First-principles data

Compound, Symmetry, Case, Method, Remark, Result
one Pt atom on a free-standing pristine MoS2 monolayer with the trigonal prismatic 1H structure, -, "adatom at its adsorption site, supercell with 81 sheet atoms", r²SCAN+rVV10, -, "highest occupied level relative to vacuum on the atom side -5.84 eV; LUMO level, with the atom-side vacuum level as zero -4.25 eV"
amorphous Al2O3 with 7.2 OH/nm², -, "H2 adsorbed on a full inhibitor layer of HCOOH (bound by HCOOH + OH* → CHO2* + H2O; 4.5 per nm²), 1.11 nm² supercell", r²SCAN+rVV10, one patch of a glass that a learned potential made; the slab has a lower form, "difference in cell dipole moment, after minus before adsorption (positive if its positive end points outward) 0.01 e Å; ZPE correction to E_ads 0.06 eV; ΔS_ads (harmonic, 250 °C, 1 bar) -74 J/(mol K)"
gaseous Au(CNMe), -, name: (methyl isocyanide)gold, CCSD(T)//ωB97X-D3(BJ), not checked against measurements, vertical ionization energy 6.43 eV; AIE 6.34 eV; adiabatic electron affinity (optimised anion fragmented but still loosely held together) 1.88 eV; E(neutral) − E(anion) at the optimised anion geometry (weakly bound fragments) 2.80 eV
an adlayer of atomic Ti on Si/Ti-terminated C54-TiSi2(131) (axes a < b < c), -, 1.11 nm² cell, rev-vdW-DF2, not checked against measurements; the surface itself rearranges; lies above a mixture of thinner and denser layers in rev-vdW-DF2, "average formation energy per adsorbate with respect to solid Ti, 3.6 adsorbates/nm² 0.38 eV"
AlN, -, "complex of the nitrogen self-interstitial and hydrogen in an interstitial position (N_i–H_i), charge -1, spin 1/2, about Cs symmetry, nucleus: Al with 4 N at 1.76 to 1.92 Å, 1.76 Å from the atom with the most spin", r²SCAN on HSE06 geometries, this charge is never the stable one, Voronoi spin population of the atom -0.001 electrons
a-InGaZnO (In:Ga:Zn = 1:1:2), -, "O atom (bonded to 2 Ga and 1 Zn; 3.13 Å from the defect) at an O vacancy (charge 0; the missing O was bonded to 2 Ga and 1 Zn; nearest metals Ga at 1.6 Å, Ga at 1.6 Å, Zn at 2.4 Å, Zn at 3.2 Å and Zn at 3.6 Å)", HSE06 on r²SCAN geometries, such values missed their lab check; a learned potential made the glass, C_Q(¹⁷O) 6.01 MHz
BN, F-43m, "Ga on B's site, neutral, 1e20 defects/cm³", r²SCAN + T-matrix and Boltzmann transport, this method missed its lab check, average phonon-defect scattering rate at 3 THz due to force-constant changes only 0.041 ns⁻¹; average phonon-defect scattering rate at 4 THz due to force-constant changes only 0.14 ns⁻¹; average phonon-defect scattering rate at 6 THz due to force-constant changes only 0.83 ns⁻¹; average phonon-defect scattering rate at 8 THz due to force-constant changes only 3.6 ns⁻¹; average phonon-defect scattering rate at 12 THz due to force-constant changes only 47 ns⁻¹; average phonon-defect scattering rate at 16 THz due to force-constant changes only 100 ns⁻¹
alpha-quartz SiO2, -, "complex of hydrogen in an interstitial position and fluorine in an interstitial position (H_i–F_i), charge state +1, total spin 1/2, approximate point group C1", r²SCAN on HSE06 geometries, "HSE06, which gave the structure, may spread the hole too far", integrated spin density summed over all F sites 0.15 electrons; integrated spin density summed over all H sites 0.00 electrons; integrated spin density summed over all O sites 0.87 electrons; integrated spin density summed over all Si sites -0.02 electrons
aqueous-phase Ge-O bond scission by NH3 in the SiGe oxide model cluster Ge(OH)3-OSiH3, -, "3 additional explicit H₂O, etchant at 1 mol L⁻¹, associative reaction path", PBE0-D3(BJ)/SMD//B3LYP-D4, this method missed its lab check, "ΔG of the reactant complex vs. separated reactants (25 °C) 21.7 kJ mol⁻¹; ΔG‡(TS1) vs. separated reactants (Ge–N formation, 25 °C) 39.8 kJ mol⁻¹; Gibbs free energy of the first intermediate (adduct) relative to the separated reactants at 25 °C 12.3 kJ mol⁻¹; G_rel(TS2) at 25 °C (Ge–O bond making, isolated reactants = 0) 38.4 kJ mol⁻¹; Gibbs energy ΔG of the 2nd intermediate (addition complex) relative to the infinitely separated reactants at 25 °C 37.1 kJ mol⁻¹; Gibbs free energy of TS3 (2 H transfers) relative to the separated reactants at 25 °C 67.0 kJ mol⁻¹"
pristine NiAl (110) facet, -, "C atom (in CH3Zn; bonded to 3 H and Zn) of reacted ZnMe2 (split into CH3Zn (on Al and Ni) and CH3 (on Al and Ni)), coverage = 1.08/nm2", RPBE ΔSCF on r²SCAN+rVV10 geometries, not checked against measurements; other products may be lower; the hole is probably overscreened in this small cell, "core-level C 1s binding-energy shift (relative to C bonded to 3 H and Zn in gaseous ZnMe2, after adding the adsorbate-free surface's work function) -1.63 eV"
clean TiO2(110) (rutile), -, "reaction Ti* + 2 BBr3(g) → [2 B in Ti's place, with 2 Br adsorbed]* + TiBr4(g) at a top Ti atom (originally bonded to 5 O), 1.15 nm² surface cell", HSE06-D3(BJ)//r²SCAN+rVV10, not checked against measurements; sensitive to the slab's thickness, reaction energy for the conversion step -3.67 eV
bare RuAl(110), -, "C atom (in C12H13Ru; bonded to 2 H and 2 C; one of 2 alike) of reacted (benzene)(1,3-cyclohexadiene)ruthenium (split into C12H13Ru (on Al and Ru) and H (on Ru)), coverage 1.00 per nm²", r²SCAN on r²SCAN+rVV10 geometries, "other products may be lower; the hole is probably overscreened in this small cell; a charge-transfer final state, so the main line may lie higher", Bader charge of C with the core hole (hole charge included) -1.05 e; adsorbate's uptake of Bader electrons in response to core ionisation (overstates the charge transfer) 0.82